Simulation summary

crystal, symmetry, case, functional, remark, result
NiGaSn, No. 216, "germanium-for-gallium substitution, 1 in every 8 substituted", LDA, -, N(E) within ~0.4 eV of EF 0.364 states/eV per atom
AgCu6, No. 139, "platinum-for-silver substitution, 1 in every 5 substituted", HSE, -, N(E) within ~0.4 eV of EF 0.220 states/eV per atom
Au7Ag5, No. 12, "platinum-for-silver substitution (next to 5 Ag and 7 Au), 1 in every 15 substituted", r²SCAN, -, N(E) within ~0.4 eV of EF 0.248 states/eV per atom
KRhO2, No. 166, "cobalt-for-rhodium substitution, 1 in every 7 substituted", r²SCAN, doubtful: two programs disagree under PBEsol, ΔE_sub -0.43 eV